compound & system & method & remark & highest temperature of the ALD window (scanned from 50 to 400 °C) [°C] \\
\hline
thermal Ni(CH2CHCH2)Cp/O2/CH3OH ALD of Ni on Ni(111) & doses: 10 Pa for 2 s then 100 Pa for 10 s then 100 Pa for 10 s, with 5 s purges & a mean-field microkinetic model on optB88-vdW//rev-vdW-DF2 (worse than guessing on published processes) & this model missed its lab check; the model has no sink for the precursor's carbon, so any that stays limits growth; no sign that the precursor is stable; saturation is unsure, as dense layers rebuild the surface & 400 \\